Simulation summary

DFT (PBE) predicts that ZrSnSe4 in Imma (+1% biaxial strain in the (100) plane) has an a of 7.568 Å, a lattice parameter b of 7.877 Å, a unit-cell edge length c of 11.32 Å, a volumetric mass density of 5.174 g/cm^3, an average nearest-neighbor distance ⟨dNN⟩ of 2.724 Å and a min. Se–1NN distance of 2.700 Å.